DFT results

## thorium oxytelluride (No. 129)
HSE06+D3 results
enthalpy of formation: -2.9 eV atom⁻¹

## Y3IrGa3 (No. 12)
r²SCAN results
enthalpy of formation: -0.8 eV atom⁻¹

## Sc5Bi4Se (No. 139)
r²SCAN results
enthalpy of formation: -1.0 eV atom⁻¹

## AlB2-type yttrium diboride (No. 191)
r²SCAN results
enthalpy of formation: -0.6 eV atom⁻¹

## Rh6Sn3B2Bi2 (No. 189)
r²SCAN results
enthalpy of formation: -0.1 eV atom⁻¹

## CaB2C6 (No. 65)
r²SCAN+rVV10 results
enthalpy of formation: -0.2 eV atom⁻¹

## YMgO (No. 64)
r²SCAN results
enthalpy of formation: -2.1 eV atom⁻¹

## BaSn(BO3)2 (R-3)
HSE06 results
enthalpy of formation: -2.5 eV atom⁻¹

## CrNbO4 (I41md)
r²SCAN+U results
enthalpy of formation: -2.7 eV atom⁻¹

## YbCd (No. 221)
r²SCAN results
enthalpy of formation: -0.4 eV atom⁻¹

## PtSnO4 (I41md)
HSE06 results
enthalpy of formation: -1.1 eV atom⁻¹

## InAsTe3 (No. 11)
r²SCAN+rVV10 results
enthalpy of formation: -0.2 eV atom⁻¹